DFT results

TiN(100) (clean surface), reaction [C2H3O2]* + Mo(C6H6)2 → [C2H3O2]Mo(C6H6)* + C6H6 at a full inhibitor layer of acetic acid (bound by AcOH → C2H3O2* + ½ H2; 5.6 per nm²), less one molecule per cell,, 10 Pa gas pressure, 1.78 nm² cell
functional: transition-state theory on rev-vdW-DF2//r2SCAN+rVV10
remark: not checked against measurements; a structure isn't fully relaxed; from a constrained structure, not a true saddle; with estimated vibrations
log10 γ (γ = reaction probability per collision) at 250 °C: -30.6